Calculated properties

* calcite-type vanadium(III) borate [R-3c]: HSE06 theoretical least direct gap 2.89 eV
* Lu2TiO5 [Pnma]: HSE06 theoretical least direct gap 5.35 eV, density 7.72 g/cm³, energy above competing phases -9 meV/atom